Calculated properties

Lu on W's site in free-standing monolayer 2H-WS2
functional: HSE06
remark: a further charge may be stable
charge state with the lowest formation energy at midgap E$_F$: -1 e
highest stable charge state: 0.00 e
lower limit of the stable charge-state range: -2 e

Mo-site Nb next to a S-site F in an unsupported 2H-MoS$_2$ monolayer
functional: r2SCAN+rVV10
charge state with the lowest formation energy at midgap E$_F$: 0.00 e